Simulation summary

Fe2PtPdNi2 in P4/mmm; r2SCAN+rVV10; electronic density of states near the Fermi level (within about 0.2 eV): 0.923 states/eV per atom; DOS spin polarization near EF: -65.20 %; maximum spin magnetic moment on a single atom: 3.178 μB
orthorhombic Ca₂Pt₂Sn in #71; hybrid DFT (HSE06); electronic density of states near the Fermi level (within about 0.2 eV): 0.416 states/eV per atom
(110) tetragonal MgTi₂Nb surface in #123, slab thickness = 7.0 Å; optB88-vdW; electronic density of states near the Fermi level (within about 0.2 eV): 1.512 states/eV per atom
(100) tetragonal Co₂PdNi surface in #119, slab thickness = 5.4 Å; DFT (PBEsol); electronic density of states near the Fermi level (within about 0.2 eV): 1.437 states/eV per atom; DOS spin polarization near EF: -79.87 %; maximum spin magnetic moment on a single atom: 1.978 μB
(001) orthorhombic UPt surface in #63, slab thickness = 6.0 Å; DFT (PBEsol); electronic density of states near the Fermi level (within about 0.2 eV): 2.752 states/eV per atom; DOS spin polarization near EF: 46.01 %; maximum spin magnetic moment on a single atom: 1.508 μB
(101̄0) trigonal Nb₄W₃Mo₂ surface in #164, slab thickness = 3.9 Å; r2SCAN+SOC; electronic density of states near the Fermi level (within about 0.2 eV): 0.967 states/eV per atom
(112̄0) trigonal NiAuSnSb surface in #156, slab thickness = 8.2 Å; DFT (LDA); electronic density of states near the Fermi level (within about 0.2 eV): 0.632 states/eV per atom
(100) monoclinic Nb₂Al₃ surface in #12, slab thickness = 6.9 Å; DFT (r2SCAN); electronic density of states near the Fermi level (within about 0.2 eV): 0.422 states/eV per atom
Ca2PdAu in P21/m, (010) surface, 4.5 Å film; DFT (PBEsol) (remark: doubtful); electronic density of states near the Fermi level (within about 0.2 eV): 0.543 states/eV per atom
UMn4P2 in P42/mnm, (001) surface, 5.4 Å film; PBEsol+SOC (remark: doubtful); electronic density of states near the Fermi level (within about 0.2 eV): 1.729 states/eV per atom; maximum spin magnetic moment on a single atom: 2.399 μB; max. abs. orbital moment on a single atom: 0.858 μB
(112̄0) rhombohedral Ti₄C₃O surface in #166, slab thickness = 7.6 Å; r2SCAN+rVV10; electronic density of states near the Fermi level (within about 0.2 eV): 0.346 states/eV per atom
(100) tetragonal U₂Ni₂Sn surface in #127, slab thickness = 10.0 Å; DFT (PBEsol); electronic density of states near the Fermi level (within about 0.2 eV): 1.826 states/eV per atom; DOS spin polarization near EF: 44.86 %; maximum spin magnetic moment on a single atom: 1.179 μB
BaMgCu in P4/nmm, (101) surface, 7.8 Å film; DFT (r2SCAN); electronic density of states near the Fermi level (within about 0.2 eV): 0.709 states/eV per atom
V4Al5 in I4/mmm, (001) surface, 3.5 Å film; hybrid DFT (HSE06); electronic density of states near the Fermi level (within about 0.2 eV): 0.766 states/eV per atom
RbK2PtO4 in I-4m2, (100) surface, 9.5 Å film; DFT (PBEsol); electronic density of states near the Fermi level (within about 0.2 eV): 1.497 states/eV per atom
SrMgGaGe2 in I-4m2, (100) surface, 8.6 Å film; DFT (r2SCAN); electronic density of states near the Fermi level (within about 0.2 eV): 0.411 states/eV per atom